| Crystal | System | Method | Remark | Stable charge state q at EF = EV (4H-SiC) [e] | Lowest-formation-energy charge state at the 4H-SiC conduction band minimum [e] |
|---|---|---|---|---|---|
| C on Si's site with added H near the interface of nitrided SiO2 on the polar faces of 4H-SiC | 0.7 Å into the 4H-SiC from interface 1, the Si face, (0001), of 4H-SiC against nitrided SiO2 | TASK | one site in one model; shallow levels aren't counted; the passivant doesn't stay bonded at the defect | 1 | -1 |